DFT results

Crystal; Symmetry; Method; Computed lowest direct band-gap energy E_dir [eV]
HgCd2Se3; P3m1; DFT-HSE06; 0.456